Formula	Symmetry	Functional	Result
monoclinic C4H6AgF6N2Sb	P2_1/c, no. 14	r2SCAN+rVV10	Bader volume averaged over Ag sites 21.4 Å3; Bader volume averaged over Sb sites 8.2 Å3; Bader volume averaged over C sites 9.6 Å3; Bader volume averaged over N sites 18.9 Å3; Bader volume averaged over H sites 6.1 Å3; Bader volume averaged over F sites 16.1 Å3
tetragonal CaNi4Ir2	I4/mmm, no. 139	DFT-r2SCAN	Bader volume averaged over Ca sites 11.5 Å3; Bader volume averaged over Ni sites 12.2 Å3; Bader volume averaged over Ir sites 18.0 Å3
Y3AmS6	P21/m	DFT-r2SCAN	Bader volume averaged over Y sites 14.5 Å3; Bader volume averaged over Am sites 20.1 Å3; Bader volume averaged over S sites 28.8 Å3
monoclinic C2H8BiGeNS4	P2_1, no. 4	r2SCAN+rVV10	Bader volume averaged over N sites 10.4 Å3; Bader volume averaged over H sites 5.6 Å3; Bader volume averaged over Bi sites 22.9 Å3; Bader volume averaged over Ge sites 12.3 Å3; Bader volume averaged over C sites 9.9 Å3; Bader volume averaged over S sites 30.6 Å3
triclinic KCeHg2Br8	P-1, no. 2	r2SCAN+rVV10	Bader volume averaged over K sites 22.8 Å3; Bader volume averaged over Ce sites 20.9 Å3; Bader volume averaged over Hg sites 24.1 Å3; Bader volume averaged over Br sites 39.4 Å3
Hf2RuB2	P4/mbm	DFT-r2SCAN	Bader volume averaged over Hf sites 11.8 Å3; Bader volume averaged over Ru sites 17.7 Å3; Bader volume averaged over B sites 11.2 Å3
filled skutterudite LaFe4P12	-	DFT-r2SCAN	Bader volume averaged over La sites 17.9 Å3; Bader volume averaged over Fe sites 10.1 Å3; Bader volume averaged over P sites 15.0 Å3
orthorhombic Cs2RbOCl	Cmcm, no. 63	r2SCAN+rVV10	Bader volume averaged over Cs sites 38.3 Å3; Bader volume averaged over Rb sites 29.3 Å3; Bader volume averaged over O sites 20.7 Å3; Bader volume averaged over Cl sites 35.6 Å3
double perovskite Ca2FeTaO6	-	r2SCAN+U	Bader volume averaged over Ca sites 11.4 Å3; Bader volume averaged over Fe sites 7.5 Å3; Bader volume averaged over Ta sites 8.8 Å3; Bader volume averaged over O sites 13.0 Å3
Mn2InCr3Se8	R-3m	DFT-r2SCAN	Bader volume averaged over Mn sites 15.7 Å3; Bader volume averaged over In sites 16.1 Å3; Bader volume averaged over Cr sites 11.0 Å3; Bader volume averaged over Se sites 29.5 Å3
Am2BN2I	P21/m	DFT-r2SCAN	Bader volume averaged over Am sites 24.0 Å3; Bader volume averaged over B sites 3.8 Å3; Bader volume averaged over N sites 19.4 Å3; Bader volume averaged over I sites 44.5 Å3
orthorhombic Pr2Tl	Pmmn, no. 59	DFT-r2SCAN	Bader volume averaged over Pr sites 27.2 Å3; Bader volume averaged over Tl sites 41.4 Å3
monoclinic Hf3RhGe3	C2/m, no. 12	DFT-r2SCAN	Bader volume averaged over Hf sites 15.0 Å3; Bader volume averaged over Rh sites 18.8 Å3; Bader volume averaged over Ge sites 19.7 Å3
hexagonal Zr6CuAl2	P-62m, no. 189	DFT-r2SCAN	Bader volume averaged over Zr sites 19.1 Å3; Bader volume averaged over Cu sites 21.7 Å3; Bader volume averaged over Al sites 24.5 Å3
orthorhombic Ca3Ti2O7	Cmcm, no. 63	DFT-r2SCAN	Bader volume averaged over Ca sites 11.8 Å3; Bader volume averaged over Ti sites 6.6 Å3; Bader volume averaged over O sites 13.4 Å3
cubic MnAgAu2	Fm-3m, no. 225	DFT-r2SCAN	Bader volume averaged over Mn sites 11.5 Å3; Bader volume averaged over Ag sites 15.6 Å3; Bader volume averaged over Au sites 20.6 Å3
Ta2NbB6	P6/mmm	DFT-r2SCAN	Bader volume averaged over Ta sites 11.4 Å3; Bader volume averaged over Nb sites 11.3 Å3; Bader volume averaged over B sites 8.0 Å3
CsRh(SO4)2	P-3	DFT-r2SCAN	Bader volume averaged over Cs sites 36.0 Å3; Bader volume averaged over Rh sites 11.8 Å3; Bader volume averaged over S sites 3.6 Å3; Bader volume averaged over O sites 14.8 Å3
C13H18BrClO3	P21	r2SCAN+rVV10	Bader volume averaged over C sites 8.0 Å3; Bader volume averaged over H sites 6.4 Å3; Bader volume averaged over O sites 15.5 Å3; Bader volume averaged over Br sites 33.8 Å3; Bader volume averaged over Cl sites 29.7 Å3
tetragonal Ba8As5Se	I-4, no. 82	r2SCAN+rVV10	Bader volume averaged over Ba sites 28.9 Å3; Bader volume averaged over As sites 42.9 Å3; Bader volume averaged over Se sites 40.5 Å3
triclinic TlAsClF3	P-1, no. 2	DFT-r2SCAN	Bader volume averaged over Tl sites 31.5 Å3; Bader volume averaged over As sites 15.8 Å3; Bader volume averaged over Cl sites 31.6 Å3; Bader volume averaged over F sites 15.7 Å3
monoclinic Mg2InGe	P2_1/m, no. 11	DFT-r2SCAN	Bader volume averaged over Mg sites 7.5 Å3; Bader volume averaged over In sites 32.7 Å3; Bader volume averaged over Ge sites 38.1 Å3
monoclinic Y3Zn2Al4	C2/m, no. 12	DFT-r2SCAN	Bader volume averaged over Y sites 16.7 Å3; Bader volume averaged over Zn sites 25.1 Å3; Bader volume averaged over Al sites 21.6 Å3
monoclinic C4H4O4	Pc, no. 7	r2SCAN+rVV10	Bader volume averaged over C sites 7.7 Å3; Bader volume averaged over H sites 3.2 Å3; Bader volume averaged over O sites 15.9 Å3